DFT results

Formula & Method & Remark & Nearest-neighbour Fe–Mo distance in charge state -1 [Å] & net atomic charge of Fe from Bader analysis, charge state -1 [e] \\
\hline
iron atom replacing tellurium in a free-standing 2H-MoTe$_{2}$ monolayer & hybrid DFT (HSE06) & such sites, shapes and spins missed their lab check & 2.60 & 0.32 \\